First-principles data

We ran PET-OMat-S (machine-learned potential) on Mg substituting for Mn (next to 4 Ge and 4 Mn) in inverse Heusler Mn2CoGe [F-43m] (1 in 16) and found that its energy of substitution is 1.28 eV. We ran rVV10 on a two-dimensional crystal of SnSSe [C2/m, no. 12] (2 layers thick) and found that its ionization potential is 6.26 eV. We ran PBEsol on Fe substituting for Mn in InMnMoC [P-3m1, no. 164] (on 1 of 8 sublattice sites) and found that its density of electronic states g(E) within roughly 0.4 eV on either side of the Fermi level is 0.567 states/eV per atom, its spin polarisation of the electronic states near the Fermi level is -32.33 %, its total magnetic moment per cell is 16.09 Bohr magnetons and its highest spin moment of any atom is 2.077 Bohr magnetons. When a (110) slab of Al₃CuPd₄ [P4/mmm, no. 123] (10.7-Å-thick slab) is calculated with PBEsol, the vacuum work function is 4.82 eV.